With transition-state theory on rev-vdW-DF2//r²SCAN+rVV10, we obtain for the etch step (*Ge)2(*GeH)Si(OH) + H2O(g) → (*Ge)(*GeH)Si(OH)2 + *GeH (H2O breaking the Si-Ge back bond) on Si0.5Ge0.5(100) surface with OH on the Si atom and H on the Ge atom of every dimer, on alternating sides of the dimer row (at the Si that starts bonded to O at 1.66, Ge at 2.38, Ge at 2.39 and Ge at 2.46 Å, whose 2.39 Å bond breaks, 1.22 nm² cell) (remark: r2SCAN+rVV10 missed its lab check on barriers; one random arrangement of the alloy) a log10 of the reaction rate per free site in s⁻¹ from the gas phase at 1 Torr and 25 °C of -12.5, a log10 of the reaction rate per free site in s⁻¹ from the gas phase at 1 Torr and 250 °C of -6.5, a log10 of the reaction rate per free site in s⁻¹ from the gas phase at 1 Torr and 600 °C of -3.3, a log10 of the rate constant in s⁻¹ for reaction from the adsorbed state at 25 °C of -11.5, a log10 of the rate constant in s⁻¹ for reaction from the adsorbed state at 250 °C of -1.6 and a log10 of the rate constant in s⁻¹ for reaction from the adsorbed state at 600 °C of 3.6.
With transition-state theory on r²SCAN+rVV10, we obtain for the reaction O-AlMeCl* + H2O2 → O-AlCl(OMe)* + H2O (oxidant's insertion; following O-H* + AlMe2Cl → O-AlMeCl* + CH4; the grafted Al is bonded to one O and one OH of the surface) on α-cristobalite SiO2(101) slab with 4.9 single Si–OH groups per square nanometer of surface (1.63 nm² cell) (remark: not checked against measurements; a higher saddle may lie on the way) a log10 of the reaction rate per free site (s⁻¹) from the gas phase at 1 Torr and 100 °C of -2.0, a log10 of the reaction rate per free site (s⁻¹) from the gas phase at 1 Torr and 200 °C of -1.4, a log10 of the reaction rate per free site (s⁻¹) from the gas phase at 1 Torr and 300 °C of -0.9, a log10 of the reaction rate per free site (s⁻¹) from the gas phase at 1 Torr and 400 °C of -0.5, a log10 of the rate constant (s⁻¹) for reaction from the adsorbed state at 100 °C of -2.0 and a log10 of the rate constant (s⁻¹) for reaction from the adsorbed state at 200 °C of 1.2.
With transition-state theory on HSE06-D3(BJ)//r²SCAN+rVV10, we obtain for the reaction AsH3(g) → AsH2* + H* (dissociative adsorption; AsH2 goes to the Ga atom and H to the As atom) at two bonded surface atoms (bare Ga and bare As) on clean GaAs(110) under −1.5% biaxial strain (1.31 nm² cell) (remark: r2SCAN+rVV10 missed its lab check on barriers) a log10 of the reaction rate per free site in s⁻¹ from the gas at 1 Torr and 400 °C of -0.7, a log10 of the reaction rate per free site in s⁻¹ from the gas at 1 Torr and 550 °C of 0.0, a log10 of the reaction rate per free site in s⁻¹ from the gas at 1 Torr and 700 °C of 0.5, a log10 of the rate constant in s⁻¹ from the adsorbed state at 400 °C of 3.8, a log10 of the rate constant in s⁻¹ from the adsorbed state at 550 °C of 5.5 and a log10 of the rate constant in s⁻¹ from the adsorbed state at 700 °C of 6.6.
Calculations on the reaction O-AlMe2* + H2O → O-AlMe(OH)* + CH4 (co-reactant's ligand exchange; following O-H* + AlMe3 → O-AlMe2* + CH4; the grafted Al is bonded to one O and one OH of the surface) on a-HfO2 surface, OH coverage 6.7 nm⁻² (1.19 nm² cell) with transition-state theory on RPBE//r²SCAN+rVV10 (remark: r2SCAN+rVV10 missed its lab check on barriers; a higher saddle may lie on the way; one patch of a glass that a learned potential made; the barrier may be largely the molecule's release from another site; this method's largest rise lies between other states) yield a log10 of the reaction rate per free site in s⁻¹ from the gas at 1 Torr and 100 °C of -7.8, a log10 of the reaction rate per free site in s⁻¹ from the gas at 1 Torr and 200 °C of -5.8, a log10 of the reaction rate per free site in s⁻¹ from the gas at 1 Torr and 300 °C of -4.5 and a log10 of the reaction rate per free site in s⁻¹ from the gas at 1 Torr and 400 °C of -3.6.
With transition-state theory on ωB97M-V//r²SCAN+rVV10 with a CCSD(T) cluster correction, we obtain for the reaction SiH3CH3(g) + H* → SiH2CH3* + H2(g) (exchange with a surface group; the two bonds swap partners) at a surface Ge atom on Ge(001)-(2×1)-H surface (2.56 nm² cell) (remark: not checked against measurements) a log10 of the reaction rate per free site in s⁻¹ from the gas at 1 Torr and 300 °C of -18.1, a log10 of the reaction rate per free site in s⁻¹ from the gas at 1 Torr and 400 °C of -14.9, a log10 of the reaction rate per free site in s⁻¹ from the gas at 1 Torr and 500 °C of -12.6, a log10 of the rate constant in s⁻¹ from the adsorbed state at 300 °C of -10.2, a log10 of the rate constant in s⁻¹ from the adsorbed state at 400 °C of -6.8 and a log10 of the rate constant in s⁻¹ from the adsorbed state at 500 °C of -4.3.
With transition-state theory on HSE06-D3(BJ)//r²SCAN+rVV10, we obtain for the reaction H2(g) → H* + H* (dissociative adsorption) at the two atoms of one dimer (bare As and bare As) on clean InAs(001)-β2(2×4) (the dimer is a top one, 2.96 nm² cell) (remark: r2SCAN+rVV10 missed its lab check on barriers) a log10 of the reaction rate per free site in s⁻¹ from the gas at 1 Torr and 400 °C of -11.7, a log10 of the reaction rate per free site in s⁻¹ from the gas at 1 Torr and 550 °C of -8.7 and a log10 of the reaction rate per free site in s⁻¹ from the gas at 1 Torr and 700 °C of -6.6.
With transition-state theory on HSE06-D3(BJ)//r²SCAN+rVV10 with a CCSD(T) cluster correction, we obtain for the etch step (*N)2(*NH)SiH + HF(g) → (*N)2(*NH)SiF + H2(g) (HF replacing H) on β-Si3N4(0001) with 6.0 Si-H and 6.0 NH per nm² (1.50 nm² cell) (remark: r2SCAN+rVV10 missed its lab check on barriers) a log10 of the reaction rate per free site in s⁻¹ from the gas phase at 1 Torr and 25 °C of -21.0, a log10 of the reaction rate per free site in s⁻¹ from the gas phase at 1 Torr and 250 °C of -10.8, a log10 of the reaction rate per free site in s⁻¹ from the gas phase at 1 Torr and 600 °C of -5.4, a log10 of the rate constant in s⁻¹ for reaction from the adsorbed state at 25 °C of -17.6, a log10 of the rate constant in s⁻¹ for reaction from the adsorbed state at 250 °C of -4.7 and a log10 of the rate constant in s⁻¹ for reaction from the adsorbed state at 600 °C of 2.2.
Calculations on the ligand transfer F* + SiCl3(CH3) → Cl* + SiFCl2(CH3), which hands Cl to a top Al atom (originally bonded to 2 O and 2 F) on fluorine-passivated α-Al2O3(0001) with 10.2 fluorine atoms per nm² (1.37 nm² cell) with transition-state theory on HSE06-D3(BJ)//r²SCAN+rVV10 (remark: r2SCAN+rVV10 missed its lab check on barriers; the barrier may be largely the molecule's release from another site; the starting site has a lower form) yield a log10 of the reaction rate per free site (s⁻¹) from the gas at 1 Torr and 150 °C of -0.4, a log10 of the reaction rate per free site (s⁻¹) from the gas at 1 Torr and 250 °C of -0.2, a log10 of the reaction rate per free site (s⁻¹) from the gas at 1 Torr and 350 °C of 0.0, a log10 of the rate constant (s⁻¹) from the adsorbed state at 150 °C of 5.6, a log10 of the rate constant (s⁻¹) from the adsorbed state at 250 °C of 6.8 and a log10 of the rate constant (s⁻¹) from the adsorbed state at 350 °C of 7.7.